{"formula": "cubic scandium oxide", "case": "Ge diffusing interstitially, path: the lowest for long-range travel, charge 0", "xc": "r2SCAN", "remark": "a rival form or path lies close; it may have changed its form; not checked against measurements", "Em at +2% biaxial (001) in-plane strain, most favourable orientation [eV]": 0.977}